Computed values

* ordered Cs$_2$S$_{0.5}$Te$_{0.5}$ in R$\bar{3}$m: DFT-PBEsol (remark: doubtful: it relaxed to a cell whose proportions differ from the given one's by over 8%) bulk modulus 13 GPa
* Rh$_2$FeHf$_3$ in P4/mmm: DFT-PBEsol bulk modulus 179 GPa
* Pt$_5$Ag$_4$ in I4/mmm: DFT-PBEsol bulk modulus 198 GPa
* BiPdMg$_2$ in P4/mmm: PET-OMat-S (machine-learned potential) (remark: doubtful: it relaxed to a cell whose proportions differ from the given one's by over 8%) bulk modulus 49 GPa
* As3Se2SCl3 in R3: MACE-MPA-0+D3(BJ) (machine-learned potential) bulk modulus 19 GPa
* FePt4Zn in P4/mmm: MACE-MPA-0 (machine-learned potential) bulk modulus 216 GPa
* ordered ZrSb$_{0.5}$As$_{0.25}$P$_{0.25}$ in P$\bar{3}$m1: PET-MAD-S 1.6 (machine-learned potential) bulk modulus 108 GPa
* Zn$_2$Ni$_6$Pt in C2/m: DFT-PBEsol bulk modulus 208 GPa
* Ir$_4$Sb$_3$AsTe$_4$ in P1: MACE-MPA-0 (machine-learned potential) bulk modulus 126 GPa
* B$_8$N$_3$P$_4$As in Pmm2: GFN1-xTB (tight binding) bulk modulus 206 GPa
* IrV$_2$WO$_8$ in Imm2: DFT-PBEsol bulk modulus 238 GPa
* ordered ZrNbFe$_2$As$_{1.5}$P$_{0.5}$ in Pm: PET-OMat-S (machine-learned potential) bulk modulus 190 GPa
* SnGaY$_2$Ge in Cm: MACE-MPA-0 (machine-learned potential) bulk modulus 67 GPa
* Ca$_2$SrTe$_3$ in Immm: DFT-PBEsol bulk modulus 39 GPa
* PtCs$_2$Cl$_2$Br$_2$ in Pmm2: DFT-r2SCAN bulk modulus 11 GPa
* Ta$_3$Ti$_3$GeSi$_2$ in P$\bar{6}$2m: PET-MAD-S 1.6 (machine-learned potential) bulk modulus 161 GPa
* Ti3MoSi4 in Cmc21: DFT-PBEsol bulk modulus 174 GPa
* W3SeS5 in Cm: MACE-MPA-0+D3(BJ) (machine-learned potential) bulk modulus 66 GPa
* Ti$_2$MgC in R3m: PET-OMAD-S (machine-learned potential) bulk modulus 90 GPa
* Cd$_2$RaSb$_2$ in P$\bar{3}$m1: PET-MAD-S 1.6 (machine-learned potential) bulk modulus 40 GPa
* In$_2$CoZrHf$_5$ in Amm2: PET-OMat-S (machine-learned potential) bulk modulus 102 GPa
* Co$_4$Fe$_2$CGe$_2$ in I4/mmm: PET-OMat-S (machine-learned potential) bulk modulus 197 GPa
* InCu3O2 in Ibam: DFT-HSE06 bulk modulus 85 GPa
* Ni$_3$GeSi$_2$ in P2$_1$/m: SevenNet-0 (machine-learned potential) bulk modulus 168 GPa
* Y3NpH8 in Pm-3m: DFT (LDA) (remark: not the ground state) bulk modulus 92 GPa
* W$_8$Ta in I4/mmm: SevenNet-0 (machine-learned potential) bulk modulus 286 GPa
* Al$_6$VTa in P4/mmm: PET-OMAD-S (machine-learned potential) bulk modulus 127 GPa
* Rb2AgBr3Cl in Amm2: DFT-PBEsol bulk modulus 11 GPa
* RuFeSc$_{10}$ in P$\bar{1}$: DFT-r2SCAN bulk modulus 65 GPa
* SiBiTe$_3$ in P$\bar{3}$1m: DFT (LDA) bulk modulus 27 GPa
* BiCa$_4$AsO in Cmcm: SevenNet-l3i5+D3(BJ) (machine-learned potential) bulk modulus 52 GPa
* Al$_5$RuMn$_2$ in Imm2: PET-OMat-S (machine-learned potential) bulk modulus 132 GPa